Within r2SCAN, Bi₂S₂Se in Immm, #71 (remark: doubtful) is found to have an electron effective mass m* of 0.18 m0.
Within vdW-DF-cx, SnGeSi₁₄C₄ in Pm, #6 is found to have a theoretical energy gap of 0.00 eV.
Within r2SCAN, a (0001) surface slab of Au₈AgZn₆ (≈11-Å-thick layer, indices in the ordered crystal's lattice basis) (remark: doubtful: the k-mesh, or the interpolation on it, may be too coarse) is found to have a work function φ of 4.62 eV.
Within MS-B86bl, a neutral Ni-on-Nb antisite defect (NiNb) in NbNi₅ in F4̄3m, #216 (24-atom host supercell) is found to have a N(E) within ~0.4 eV of EF of 0.996 states/eV per atom, a spin polarisation in the vicinity of the Fermi level of -28.98 %, a total spin moment ms of the cell of 6.663 μB and a maximum local spin moment of 1.057 μB.
Cs₂ThI₆ in P3̄m1, #164 was studied in r2SCAN, where its mean atomic volume equals 49.5 Å³ per atom.
A neutral As-site vacancy (VAs) (4-fold site) in Ca₃Cu₂Mn₂As₄ in P3̄m1, #164 (33-atom host supercell) was studied in PBEsol+DMFT, where its max. long-lived d moment (PM state) equals 3.963 μB and its largest instantaneous d-shell magnetic moment equals 4.045 μB.
Within PET-OMat-S (machine-learned potential), Hf₃ZrW₂Si₆C₁₂ in P31m, #157 is found to have a mean atomic volume of 12.8 Å³ per atom.
ZrTaAlC in P63mc was studied in r²SCAN+SOC, where its N(E) within ~0.2 eV of EF equals 0.311 states/eV per atom.
Within PET-OMAD-S (machine-learned potential), the RbHgSbSe₃ (001) surface in P2₁/c, #14 (8.4 Å thin film) is found to have a specific surface energy of 0.21 J/m2.
Within HSE06, a neutral Ga-on-Bi antisite defect (GaBi) in BiGaO₃ in Pnma, #62 (40 atoms per supercell, pure elements as reference) (remark: doubtful: it includes the strain energy of another functional's geometry) is found to have a ΔEf of -0.92 eV.
CoAuSn₄ in P4/mmm, #123 was studied in r²SCAN+rVV10, where its N(E) within ~0.4 eV of EF equals 0.438 states/eV per atom.
A (0001) surface slab of Ca₃Mg₄Y₂ (~10 Å thick, indexed on the ordered crystal's axes, outermost Ca replaced by Sr) was studied in PBEsol+SOC, where its work function φ equals 2.27 eV.
Within HSE06+D3(BJ), NbSn₂S₄Se₂ in C2/m, #12 is found to have a N(E) within ~0.4 eV of EF of 0.190 states/eV per atom.
Within PBEsol, the (100) surface of YIr4Ge6 in I-42m (9.9 Å film) is found to have a work function φ of 4.71 eV.
A neutral Al vacancy in IrAlF6 in R-3 (32-atom cell, from the pure elements) was studied in r²SCAN+D3(BJ), where its ΔEf equals 10.69 eV.
Within PBEsol, Br substituting for Te in ScSbTe in I4/mmm (1 in 10) is found to have a theoretical HOMO-LUMO energy gap ΔEHL of 0.000 eV.